DFT results

Q: What does r2SCAN+rVV10 give for a shorted capacitor of polar (Pca21) HfO2 (001) between Mo(110) electrodes (10 cation planes thick, bcc Mo strained to fit the film, abrupt single-domain model, polarization counted from cubic fluorite) (remark: not checked against measurements)?
A: The minimum principal strain of the electrode matched to the film (tensile positive) is 0.3 % and the upper principal value of the electrode's lattice-mismatch strain when fitted to the film (positive if stretched) is 2.1 %.

Task: estimate the r2SCAN+rVV10 result for a tetragonal P4mm PbZr0.5Ti0.5O3(001) ferroelectric capacitor with Rh(001) electrodes under short-circuit boundary conditions (film of 17 cation planes with (Zr,Ti)O2 termination, ordered alloy, fcc Rh strained to match the film, sharp interfaces with a single domain) (remark: not checked against measurements).
Answer: minimum principal strain of the electrode matched to the film (tensile positive) -6.0 % and upper principal value of the electrode's lattice-mismatch strain when fitted to the film (positive if stretched) -6.0 %